DFT results

Formula; System; Method; Remark; Result
MeNH2 adsorbed on bare Mo(110); molecular adsorbate, areal density 0.89 nm⁻²; rev-vdW-DF2; the same calculation in r2SCAN+rVV10 missed its lab check; ΔE_ads (negative means binding) -1.29 eV
N2H4(ads) on PhEt/Ru(0001) (PhEt coverage 1.3 nm⁻²); 1.59 nm² cell, PhEt: ethylbenzene; r2SCAN+rVV10//rev-vdW-DF2; the same calculation in rev-vdW-DF2 missed its lab check on clean surfaces; binding energy to the surface (negative if bound) -1.48 eV
ZnEt2 adsorbed on a free monolayer of WS2; molecular adsorbate, areal density 0.72 nm⁻²; r2SCAN+rVV10; not checked against measurements; ΔE_ads (negative means binding) -0.50 eV
CHF3/β-Ga2O3(010) adsorption system, bare surface; molecular adsorbate, areal density 0.73 nm⁻²; RPBE-D3//r2SCAN+rVV10; "not checked against measurements; the surface is metastable, as it has a lower form"; ΔE_ads (negative means binding) -0.27 eV
CO adsorbed on Si-terminated CoSi2(111) precovered with 8.1 O per nm²; slab area 1.12 × 10⁻¹⁴ cm² per cell; r2SCAN+rVV10//rev-vdW-DF2; "the same calculation in rev-vdW-DF2 missed its lab check on clean surfaces; the surface itself rearranges; the layer rearranges into a lower form than its reference; the layer has a lower arrangement that the search missed; the search may have missed a lower arrangement of the layer; may include a further rebuilding of the surface"; "binding energy to the surface (negative if bound) -1.45 eV; adsorption energy relative to that on the clean surface (positive = destabilized) 0.30 eV"
HN(CH3)2 adsorbed on Si-terminated TaSi2(10-12); -; rev-vdW-DF2; this method missed its lab check; "binding energy to the surface (negative if bound) -1.19 eV; E_form (ref. CH4(g), NH3(g), H2(g)) 0.70 eV"
Ti(OMe)4 adsorbed on bare Ir(111); coverage 0.98 per nm², intact; r2SCAN+rVV10; "this method missed its lab check; counts from the monomer, though the vapour can be largely dimers"; ΔE_ads (negative means binding) -2.59 eV
SiH3Cl adsorbed on Si-terminated tetragonal MoSi2(112) precovered with 12.1 O per nm²; 1.24 nm² cell; rev-vdW-DF2; "this method missed its lab check on clean surfaces; the surface itself rearranges; the layer has a lower arrangement that the search missed; may include a further rebuilding of the surface"; binding energy to the surface (negative if bound) -0.56 eV
NO adsorbed on bare Ta(110); coverage 0.81 per nm², intact; r2SCAN+rVV10; "this method missed its lab check; at best metastable, as a reacted form is lower in r2SCAN+rVV10"; ΔE_ads (negative means binding) -5.25 eV
SiCl2* on Ni/Si-terminated NiSi(111) precovered with 3.5 Cl*/nm²; slab area 1.16 × 10⁻¹⁴ cm² per cell; rev-vdW-DF2; this method missed its lab check on clean surfaces; "binding energy to the surface (negative if bound) -1.85 eV; adsorption energy relative to that on the clean surface (positive = destabilized) 0.55 eV"
atomic Cl adsorbed on Si-terminated C54-TiSi2(111) precovered with 17.6 Ti per nm²; 1.36 nm² cell; optB88-vdW//rev-vdW-DF2; "the same calculation in rev-vdW-DF2 missed its lab check on clean surfaces; the program warned about an electronic state"; "binding energy to the surface (negative if bound) -5.09 eV; adsorption energy relative to that on the clean surface (positive = destabilized) -1.83 eV"
CF3COOH on α-cristobalite SiO2(101) with 4.9 single silanols per nm²; molecular adsorbate, areal density 0.61 nm⁻²; RPBE-D3//r2SCAN+rVV10; the same calculation in r2SCAN+rVV10 missed its lab check; ΔE_ads (negative means binding) -0.68 eV
O2 on hydroxylated bixbyite In2O3(111) with 3.4 bridging OH per nm²; molecular adsorbate, areal density 0.56 nm⁻²; HSE06-D3//r2SCAN+rVV10; not checked against measurements; ΔE_ads (negative means binding) -0.15 eV
HCN adsorbed on Al/Ni-terminated NiAl(110) precovered with 7.5 Al(CH3) per nm²; 0.94 nm² cell; rev-vdW-DF2; "this method missed its lab check on clean surfaces; an adsorbed state may be short-lived"; "binding energy to the surface (negative if bound) -0.46 eV; adsorption energy relative to that on the clean surface (positive = destabilized) 0.76 eV"
(CH3)2NNH2* on N/Ti-terminated TiN(100); -; rev-vdW-DF2; this method missed its lab check; "binding energy to the surface (negative if bound) -1.15 eV; E_form (ref. CH4(g), NH3(g), H2(g)) 2.24 eV"
CH4 adsorbed on GaN(0001), with OH on three in four of the top Ga atoms and H2O on the rest; coverage 0.95 per nm², intact; HSE06-D3//r2SCAN+rVV10; "not checked against measurements; the slab has an unscreened polarization field; the surface is metastable, as it has a lower form"; ΔE_ads (negative means binding) -0.16 eV